First-principles data

Ti3Nb3C4 (space group P3m1) was studied in LDA, where its formation energy per atom equals -0.60 eV atom⁻¹.